DFT results

Compound & Space group & Case & Functional & Remark & Conduction-band effective mass [mₑ] \\
\hline
zirconium tungsten oxide ZrWO5 & I4mm & - & WC & doubtful & 0.41 \\
Ge8SSe7 & Cm & +0.8% biaxial strain in the (001) plane & rev-vdW-DF2 & - & 0.24 \\